Calculated properties

C10H10Cl2HgN6O2 (P-1), pressurized to 3 GPa; r²SCAN+D3(BJ); lowest optical phonon frequency at Γ (imaginary shown as negative) 24.97 cm-1
ordered PbZnS0.5Te1.5 (R3m); DFT (r2SCAN); D_calc 5.928 g/cm3; average nearest-neighbor distance 2.707 Å; lattice parameter along the a axis 4.198 Å; c 52.85 Å; mean bond length between the Pb site and its 4 nearest neighbours 3.149 Å
CdMoF6 (R-3), +1.6% biaxial strain in the (0001) plane; WC; atomic volume 14.7 Å3/atom
BaIrGa2 (P6_3/mmc); DFT (r2SCAN); DOS within ~0.2 eV of E_F 0.712 states/eV per atom; ΔE relative to Cmcm 9.34 meV per atom
Sn2Te3 (R-3m), (0001) plane strained biaxially by +1.2%; r²SCAN+rVV10; DOS within ~0.2 eV of E_F 0.490 states/eV per atom; average in-plane stress (tensile positive) 0.682 GPa
TaNbPt4 (P-3m1); DFT (r2SCAN); formation energy per atom -0.25 eV per atom
LaTiNO2 (I212121), +1% biaxial strain in the (001) plane; DFT (r2SCAN) (remark: doubtful); reciprocal of the direction-averaged inverse hole effective mass 0.956 m₀
V2Re7 (P-3m1), (0001) plane strained biaxially by -2.4%; hybrid DFT (HSE06); DOS within ~0.2 eV of E_F 0.589 states/eV per atom; strain energy 32.36 meV per atom; average in-plane stress (tensile positive) -15.23 GPa